Simulation summary

According to HSE06+D3, C$_{6}$H$_{6}$AlIO$_{2}$ (space group P$\bar{1}$) (remark: doubtful) has a mean electron mass of 4.20 electron masses.